First-principles data

PW6B95-D3(BJ)//ωB97X-D3(BJ) gives WCl5 + CH3OH → W(CH3O)Cl4 + HCl (gas-phase protonolysis) (remark: the same calculation in ωB97M-V missed its lab check on transition metals' reaction enthalpies; strong spin-orbit coupling is left out) a ΔH of reaction at 298 K of -40.0 kJ/mol.

PBE0-D3(BJ) on r²SCAN+rVV10 geometries predicts that the reaction Si-O + H2O → Si-OH + H-O of one molecule with one Si-O bond in borophosphosilicate glass (Si28B6P4O75, B:P:Si = 3:2:14) (site selected as typical, Si–O distance 1.64 Å, first shell of 4 O for the attacked Si and 2 Si for the leaving O, Si–O–Si = 128°) (remark: not checked against measurements; the glass is a bond-switching model) has a reactant complex energy with respect to the isolated molecule and the empty glass of -0.43 eV.